According to r²SCAN, tetragonal La₅InS₈ (space group I4̄, tetragonal) has an average Bader volume of La of 20.7 Å^3, an average Bader volume of In of 24.1 Å^3 and an average Bader volume of S of 27.0 Å^3. According to r²SCAN, trigonal CsTlSeO₃ (space group P3̄m1, trigonal) has an average Bader volume of Cs of 34.7 Å^3, an average Bader volume of Tl of 29.1 Å^3, an average Bader volume of Se of 19.4 Å^3 and an average Bader volume of O of 16.8 Å^3. At the r²SCAN level, ScRuRhGa (space group Pmmm) shows an average Bader volume of Sc of 9.2 Å^3, an average Bader volume of Ru of 18.5 Å^3, an average Bader volume of Rh of 18.4 Å^3 and an average Bader volume of Ga of 12.8 Å^3. According to r²SCAN, monoclinic YBiO₄ (space group C2/c, monoclinic) has an average Bader volume of Y of 12.1 Å^3, an average Bader volume of Bi of 13.1 Å^3 and an average Bader volume of O of 13.5 Å^3.